1. the gas-phase ligand exchange Ru(CH2CHCH2)2(cod) + BH3 → RuH(CH2CHCH2)(cod) + BH2CH2CHCH2, cod: 1,5-cyclooctadiene: ωB97X-D3(BJ) molar entropy of the transition structure for elementary step 1 of 2 on the singlet PES relative to the separated reactants (298 K, 1 bar) -151.5 J/(mol K), change in zero-point energy from the free reactants to the transition state of step 1 of 2 on the singlet surface 14.7 kJ/mol
2. the gas-phase oxidative addition Ir(hfac)(CO) + CH4 → IrH(hfac)(CH3)(CO), hfac: hexafluoroacetylacetonate: ωB97X-D3(BJ) molar entropy of the transition structure for elementary step 2 of 2 on the singlet PES relative to the separated reactants (298 K, 1 bar) -137.2 J/(mol K), change in zero-point energy from the free reactants to the transition state of step 2 of 2 on the singlet surface -0.2 kJ/mol
3. the gas-phase ligand exchange Rh(EtCp)(chd) + AlH3 → RhH(chd) + AlH2(EtCp), chd: 1,3-cyclohexadiene: ωB97X-D3(BJ) molar entropy of the transition structure for elementary step 1 of 2 on the singlet PES relative to the separated reactants (298 K, 1 bar) -158.9 J/(mol K), change in zero-point energy from the free reactants to the transition state of step 1 of 2 on the singlet surface 6.3 kJ/mol
4. gas-phase ligand exchange NiH(tmeda)Cl + BH3 → NiH2(tmeda) + BH2Cl, tmeda: tetramethylethylenediamine: ωB97X-D3(BJ) (remark: a ground state's spin is unsure) transition-state entropy at 298 K and 1 bar relative to the separated reactants, triplet path, step 1 of 2 -112.8 J/(mol K), ZPE contribution to the activation enthalpy ΔH‡ relative to separated reactants, triplet path, step 1 of 2 2.7 kJ/mol